{"compound": "amorphous SiO2 with 4.1 OH groups/nm²", "system": "C atom (in C6H14NSi; bonded to 2 H, N and C; one of 2 alike) of the adsorbed product of the step O-H* + SiMe3(NC4H8) → O-SiMe2(NC4H8)* + CH4, at a coverage of 0.69/nm²", "method": "r²SCAN ΔSCF on r²SCAN+rVV10 geometries", "remark": "its lab check passed, but had no case like this; one small patch, and a learned potential made the glass; the surface is metastable, as it has a lower form; the product may have lower forms", "core-level C 1s binding energy (from the vacuum level of the adsorbate-free surface, calibrated to one measured line) [eV]": 291.01}